[r²SCAN] FrLiMg2Bi2 (P-3m1): E_form = -0.53 eV atom⁻¹
[r²SCAN] BaZnSnAs2 (P-3m1): E_form = -0.70 eV atom⁻¹
[r2SCAN+U] FeF3 (R32): E_form = -2.58 eV atom⁻¹; vs observed: FeF3 (D0_12, R-3c): formation enthalpy = -1041.8 kJ/mol (298 K)
[r²SCAN] LaMnNiSi2 (I-4m2): E_form = -0.69 eV atom⁻¹
[GGA-PBE] Sc2Ni3Al4Si6 (I4/mmm): E_form = -0.49 eV atom⁻¹
[r²SCAN] Mn2Co4SnGe (R-3m): E_form = -0.19 eV atom⁻¹
[r²SCAN] Zr5MnIn3 (P63/mcm): E_form = -0.28 eV atom⁻¹
[r2SCAN+U] Cr2VF6 (P21/c): E_form = -2.77 eV atom⁻¹
[GGA-PBE] TiSi4C5 (P3m1): E_form = -0.16 eV atom⁻¹
[r2SCAN+U] Y2BeNiO6 (Fm-3m): E_form = -2.63 eV atom⁻¹
[r²SCAN] Ta4V2Ni3Si3 (Amm2): E_form = -0.52 eV atom⁻¹
[HSE06+D3] TiCl2 (R-3m): E_form = -1.84 eV atom⁻¹; vs observed: TiCl2 (P-3m1): formation enthalpy = -123 kcal/mol, or -1.78 eV/atom (298 K)
[r2SCAN+rVV10] Rb2PdSe3S3 (Pm): E_form = -0.63 eV atom⁻¹
[r2SCAN+U] rutile (TiO2): E_form = -3.29 eV atom⁻¹; vs observed: formation enthalpy = -945 kJ/mol (rutile, 298 K)
[GGA-PBE] CrIr (P4/mmm): E_form = 0.05 eV atom⁻¹
[GGA-PBE] CaPtO3 (Cmcm): E_form = -1.58 eV atom⁻¹
[r2SCAN+U+rVV10] MnTiBr5 (P2/c): E_form = -1.35 eV atom⁻¹
[r²SCAN] V6Si2B (P-62m): E_form = -0.56 eV atom⁻¹
[r²SCAN] BaPdGaGe2 (I4mm): E_form = -0.59 eV atom⁻¹
[r²SCAN] Na2LiPO4 (Pc): E_form = -2.44 eV atom⁻¹
[r²SCAN] Li4Ge (P213): E_form = -0.34 eV atom⁻¹
[r2SCAN+rVV10] Na2TcI6 (P-31m): E_form = -0.75 eV atom⁻¹
[r2SCAN+rVV10] TlBiGe3Te5 (R3m): E_form = -0.14 eV atom⁻¹
[r²SCAN] La2MgMnNi8 (I-42d): E_form = -0.22 eV atom⁻¹